r2SCAN meta-GGA predicts that RbKAuP in Ama2 has a lowest ω$_{opt}$(Γ) (< 0 if imaginary) of 45.31 cm⁻¹.
r2SCAN meta-GGA predicts that Zn2ScIn3O8 in R-3m has a lowest ω$_{opt}$(Γ) (< 0 if imaginary) of 78.66 cm⁻¹.
DFT (PBEsol) gives Ba$_3$Sr$_4$O$_7$ in Immm, orthorhombic (-1.2% uniaxial strain along [001]) a lowest ω$_{opt}$(Γ) (< 0 if imaginary) of 55.59 cm⁻¹, an average high-frequency dielectric constant of 4.080 and an isotropically averaged refractive index n(λ → ∞) of 2.020.
rVV10 gives As$_5$P$_3$ in P3m1, trigonal (+3% uniaxial strain along [11-20]) a lowest ω$_{opt}$(Γ) (< 0 if imaginary) of 78.20 cm⁻¹.
r2SCAN meta-GGA predicts that Cs$_2$PbBr$_4$ in C2/m, monoclinic (+1% biaxial strain in the (010) plane) has a lowest ω$_{opt}$(Γ) (< 0 if imaginary) of 34.85 cm⁻¹, an average high-frequency dielectric constant of 3.321 and an isotropically averaged refractive index n(λ → ∞) of 1.822.
r2SCAN meta-GGA gives LiAuGe$_2$ in P-6m2, hexagonal a lowest ω$_{opt}$(Γ) (< 0 if imaginary) of -65.83 cm⁻¹.
r2SCAN meta-GGA predicts that Ir4Mg4AlB in C2/m has a lowest ω$_{opt}$(Γ) (< 0 if imaginary) of 84.03 cm⁻¹.
DFT (PBEsol) predicts that Hg$_4$CdSe$_2$Te$_3$ in Imm2, orthorhombic has a lowest ω$_{opt}$(Γ) (< 0 if imaginary) of 16.08 cm⁻¹.
DFT (PBEsol) predicts that omega-phase Ti (+2.4% uniaxial strain along [1-100]) has a lowest ω$_{opt}$(Γ) (< 0 if imaginary) of 132.8 cm⁻¹.
PET-MAD-S 1.6 (machine-learned potential) gives BeMgSnSiP4 in I-4 a lowest ω$_{opt}$(Γ) (< 0 if imaginary) of 123.9 cm⁻¹.
SOGGA gives RaPtBr6 in R-3m a lowest ω$_{opt}$(Γ) (< 0 if imaginary) of -35.30 cm⁻¹.
HSE12s predicts that ZrNi2P2 in I4/mmm (+1% biaxial strain in the (100) plane) has a lowest ω$_{opt}$(Γ) (< 0 if imaginary) of 143.0 cm⁻¹.